## tetragonal Pb4 S5 Sn1(100) surface [I4/mmm], thickness t = 4.2 Å
PBE results
avg. NN distance r_NN: 2.714 angstrom
separation of the film's two opposite outermost atomic planes: 2.160 angstrom
minimum distance between any two atoms: 2.672 angstrom

## CuPt-ordered GaP0.5As0.5(11-20) surface, thickness t = 6.0 Å
LDA results
VBM depth below vacuum: 5.3 eV

## tetragonal Hg1 Pb4 Pt1 [I422]
PBE results
DOS near E_F (about ±0.2 eV): 0.412 states/eV per atom

## Hf5SnC6 [P-62m]
PBE results
formation energy from the elements: -0.4 eV/atom

## tetragonal Li2 O5 Si1 Zr1 [P4/nmm]
PBEsol results
V/N: 11 A^3/atom

## orthorhombic Mo3 S8 Ta1 [Pmm2], neutral S antisite on the Mo site (site 2 of 3), 24-atom simulation cell
PBE+D3(BJ) results
DOS near E_F (about ±0.4 eV): 0.368 states/eV per atom

## trigonal ordered Mg0.5Hg0.5Se [P3m1], Sb-for-Se substitution (next to 1 Hg and 3 Mg), 12.5% Sb doping
PBEsol results
remark: doubtful
M_tot per cell: 0.426 μ_B
maximum atom-resolved spin moment: 0.104 μ_B

## HfNbW2C3 [R3m], (11-20) surface, 7.9 Å film
PBE results
surface energy: 2.9 J/m²

## fluorite-type CoSi2(111) surface [Fm-3m], thickness t = 18.4 Å
optB86b-vdW results
E_vac − E_F: 5.2 eV
experiment: CoSi2 (Fm-3m): work function = 4.4 eV

## Cd2Zn4S3Te3 [Cm], Ga substituting for Cd (next to 2 S and 2 Te), 1 in 6
r2SCAN results
unit-cell edge length a: 13.81 angstrom
cell parameter along the b axis: 4.195 angstrom
unit-cell parameter c: 11.77 angstrom
mean distance between the dopant and its 4 nearest neighbours: 2.538 angstrom
ΔV_atom/V_atom: -0.404 %

## SnGe2SeTe2 [Cm]
PW91 results
CBM effective mass: 0.16 m_0

## hexagonal H3 O3 Y1 [P63], La-for-Y substitution, 1 out of 4
PBE0@PBE results
theoretical maximum bandgap in the neighbourhood of the Fermi energy: 6.680 eV
theoretical energy gap between occupied and unoccupied states: 6.680 eV